We ran GGA-PBEsol on the band of the bend of OH bonded to Ga and In (the highest in wavenumber of 4 such; one mode per cell) at the reacting site before the step O-SiH2(NEt2)* + H2O → O-SiH2(OH)* + HNEt2 (earlier: SiH2(NEt2)2 binds at O-H and loses NEt2 as HNEt2) on amorphous InGaZnO4 with 6.9 OH/nm² (1.2 nm² cell) (remark: not checked against measurements; one small patch, and a learned potential made the glass; rough, from few k-points) and found that its sum of the two in-plane components of the infrared intensity per cell is 37 km/mol.

When a pair made of S substituting for O and Hf substituting for Si in α-quartz SiO2 (in its lowest form at each charge) is calculated with HSE (remark: not checked against measurements), the change in defect formation energy at -1.5% volumetric strain under hydrostatic deformation, charge state 0 is 138 meV, the change in defect formation energy at +1.5% volumetric strain under hydrostatic deformation, charge state 0 is -134 meV, the strain-induced shift in formation energy under -2% in-plane biaxial strain on (001), charge state q = 0 is 352 meV, the strain-induced shift in formation energy under +2% in-plane biaxial strain on (001), charge state q = 0 is -335 meV, the change in defect formation energy at -1% strain under uniaxial stress along [100] for charge state 0, most favorable orientation is 16 meV and the change in defect formation energy at +1% strain under uniaxial stress along [100] for charge state 0, most favorable orientation is -121 meV.

When Zn0.67Mg0.33O in the flat-layer P6_3/mmc-type hexagonal structure (planarity imposed), cation sites 4.17% occupied by Sn and 4.17% vacant for charge neutrality (stress-free, one quasi-random Zn28Mg16Sn2O48 cell) is calculated with DFT-LDA (remark: not checked against measurements), the unit-cell parameter a is 3.416 Å and the lattice constant c is 4.325 Å.

When one impact of a neutral 50 eV Kr atom on Cl-covered Si0.5Ge0.5(100)(2×1) (two Cl per dimer, one on each atom) (incident along the normal, on a line that passes 0.53 Å from Cl 2.0 Å above the top and 1.22 Å from Ge at the top, slab at 0 K, at the moment of the greatest force on the projectile) is calculated with PBEsol on r²SCAN geometries (remark: not checked against measurements; one trajectory, not a mean), the potential energy relative to the slab at rest and the projectile at infinity is 16.17 eV.

We ran r²SCAN ΔSCF on a Zn atom (neighbours O at 1.92, 1.92, 2.03 and 2.23 Å; nearest metal In at 3.08 Å; 2.61 Å from the defect) at an O vacancy (charge +2; the missing O was bonded to 1 In, 1 Ga and 2 Zn; nearest metals In at 2.2 Å, Zn at 2.3 Å, Ga at 2.5 Å, Zn at 2.6 Å and In at 3.6 Å) in amorphous phase of In-Ga-Zn-O with 3:2:1 cation stoichiometry (remark: not checked against measurements; a learned potential made the glass; includes a lasting rearrangement of the glass; without the cell's charged background, about 0.2 eV higher per unit of positive charge) and found that its Zn 2p BE shift vs. mean Zn BE of the defect-free film is 0.60 eV.

When the gas-phase oxidative addition of CH3CH2I to Cu(acac) to give Cu(C2H5)(acac)I (acac: acetylacetonate) is calculated with PBE0-D3(BJ)//ωB97X-D3(BJ) (remark: the same calculation in ωB97M-V missed its lab check on transition metals' reaction enthalpies), the enthalpy of reaction at 298 K is -70.3 kJ/mol.

When a pair made of Zn substituting for Al and Si substituting for Al in wurtzite AlN (charge +1, spin 1/2, about C1 symmetry, nucleus: Al with 4 N at 1.87 to 1.91 Å, 1.91 Å from the atom with the most spin) is calculated with PBEsol on HSE06 geometries, the e²qQ/h of ²⁷Al is 4.41 MHz and the atomic spin population (Voronoi partitioning) is 0.000 electrons.

When gallium on the aluminum site near the interface of Al2O3 on cation-terminated In0.5Ga0.5As(001) (3.3 Å into the amorphous Al2O3 from interface 2, the lower cation-terminated (001) face of In0.5Ga0.5As against Al2O3, at a site bonded to 5 O) is calculated with r²SCAN (remark: one site in one model; shallow levels aren't counted; includes a wider rearrangement of the stack), the stable charge from the valence band maximum to the conduction band minimum of In0.5Ga0.5As is 0.00 e.